| Crystal | Symmetry | Method | Result |
|---|---|---|---|
| tetragonal Sn₆SrY | P4/mmm | DFT-r2SCAN | elastic constant C11 75.4 GPa; elastic constant C12 41.3 GPa; elastic constant C13 42.1 GPa; elastic constant C33 80.5 GPa; elastic constant C44 33.7 GPa; elastic constant C66 26.9 GPa |
| Ba2MnV2O8(OH) | P21/m | r²SCAN+U | bulk modulus divided by modulus of rigidity 2.10; longitudinal speed of sound 5.29 km/s; shear sound velocity 2.85 km/s; average acoustic velocity 3.18 km/s; Debye temp. 396 K; κ_min 1.1 W/(m K) |
| tetragonal CaF₈Na₂U | I4̄m2 | r²SCAN+U | spacing between the uppermost valence band and the next one of like spin 0.03 eV |
| cubic BiCY₃ | Pm3̄m | DFT-r2SCAN | σ_abs/V for a small spherical nanoparticle in water at λ = 400–700 nm 19 μm²/μm³; σ_abs/V for a small spherical nanoparticle in water at λ = 700–1350 nm 9.2 μm²/μm³ |
| Ba3TiIr2O9 | P63/mmc | DFT-r2SCAN | per-atom electron population of the occupied Ba(5p) states 5.9; centroid of the occupied Ba 5p PDOS (EF = 0) -12.02 eV; per-atom electron population of the occupied Ti(3d) states 2.1; centroid of the occupied Ti 3d PDOS (EF = 0) -4.38 eV; per-atom electron population of the occupied Ir(5d) states 6.7; centroid of the occupied Ir 5d PDOS (EF = 0) -3.88 eV |
| tetragonal NiSn₄ | P4/mmm | DFT-r2SCAN | D(EF) 0.42 per eV per atom |
| tetragonal AlInNi₂ | P4/mmm | DFT-r2SCAN | mean Ni Bader volume 15.7 Å3; mean In Bader volume 16.3 Å3; mean Al Bader volume 6.0 Å3 |
| rhombohedral Ge₃STe₄Y₈ | R3̄m | r²SCAN+rVV10 | Re(ε) at 633 nm 6.6; imaginary part of the dielectric function at 633 nm 11 |